| formula | space group | theory | computed band-gap energy [eV] |
|---|---|---|---|
| GdPoAt | Pmmn, no. 59 | hybrid DFT (HSE06) | 1.6 |